Sr2As (I4/mmm, #139), Bi_{As}, 1 in every 10 substituted by HSE (remark: doubtful: it includes the strain energy of another functional's geometry) -> substitution energy 0.44 eV
Ga5Ni (I4/mcm, #140) by optB88-vdW (remark: doubtful) -> density of states within about 0.4 eV of the Fermi level 0.266 states/eV per atom
Al4Mo3Nb (I4mm, #107) by r2SCAN+SOC -> formation energy -0.23 eV per atom
Na3PS4 (Pmn2_1, #31) by TPSS -> onset of strong absorption (10 per μm) 4.273 eV, reflectance at 589 nm 11.38 %, refractive index at 589 nm 2.018, extinction coefficient at 589 nm 0.000, refractive index at 193 nm 1.933, extinction coefficient at 193 nm 0.923
MoW5Ta6 (Immm, #71), Va_{Ta}^{0} (next to 2 Mo and 6 W), relative to the pure elements, supercell of 24 atoms by HSE (remark: doubtful: it includes the strain energy of another functional's geometry) -> formation energy 5.57 eV
InNaK2Br4 (P2/m, #10), Pb_{Na}, 1 in every 4 substituted by HSE -> computed widest gap near the Fermi level 2.013 eV, computed gap between filled and empty levels 1.292 eV, net spin moment of the cell 1 μB, largest spin moment on one atom 0.411 μB
Bi4As2S3 (P-3m1) by CAM-B3LYP (remark: doubtful: the k-mesh, or the interpolation on it, may be too coarse) -> computed widest gap near the Fermi level 2.715 eV, computed gap between filled and empty levels 2.715 eV
Cu2Rh5 (Immm, #71) by r2SCAN+D3(BJ) -> formation energy 0.06 eV per atom
PdCs2Te2 (Immm, #71) by GGA-PBEsol (remark: without LO-TO splitting) -> highest zone-center phonon 200 cm⁻¹
Fe5Pt4Ni4 (P-1), Mo substituting for Fe (next to 4 Fe, 3 Ni and 5 Pt), 1 in 10 by r²SCAN (remark: doubtful) -> substitution energy 0.68 eV
TaGeTe4, Si_{Ge} in a sheet, 1 in every 6 substituted by r²SCAN -> lattice constant a 3.850 Å, lattice constant b 10.91 Å, height between the outermost atoms 7.298 Å, mean distance from the doped site to its 4 nearest neighbours 2.667 Å, change in area per atom -0.270 %
AgPtLa2Mg4 (Amm2, #38) by HSE03 -> density of states within about 0.4 eV of the Fermi level 0.525 states/eV per atom
TiHfS2Se2 (C2/m, #12), two-dimensional structure, 2L by rVV10 -> cleavage energy 0.43 J/m²
TaKO3 (C2/m, #12), Ge_{Ta}, 1 in every 6 substituted by SOGGA11-X -> computed gap between filled and empty levels 4.918 eV, net spin moment of the cell 1 μB, largest spin moment on one atom 0.732 μB
Zn5HgSe3Te3 (P3m1, #156), S_{Se} (site 2 of 3), 1 in every 12 substituted by r²SCAN -> computed widest gap near the Fermi level 0.719 eV, computed gap between filled and empty levels 0.719 eV
Zr2SO3I4 (P1, #1) by SevenNet-l3i5+D3(BJ) (machine-learned potential) -> volume 27.8 Å³ per atom
WNbS3Se (Pm, #6) by rVV10 -> bulk modulus 54 GPa
SnZr3O8 (I-42m, #121) by mBEEF -> volume 11.5 Å³ per atom
Zn2HgSe2Te (11-20) surface (P3m1, #156), d_slab = 6.3 Å by r²SCAN -> computed smallest direct gap 1.654 eV
PdBaSbO6 (P312, #149) by TM -> density of states within about 0.4 eV of the Fermi level 0.617 states/eV per atom
AlFe6Ge (P4/mmm, #123) by r²SCAN -> lattice constant a 3.647 Å, lattice constant c 7.309 Å
CaPd2NiGa4 (R-3m), (10-10) surface, 6.0 Å film by HSE -> work function 4.11 eV
SrPt4ZnSb (P-1) by GGA-PBEsol -> density of states within about 0.4 eV of the Fermi level 0.321 states/eV per atom
Mo3TiS8 (Pmm2, #25) by r2SCAN+D3(BJ) -> density of states within about 0.4 eV of the Fermi level 0.274 states/eV per atom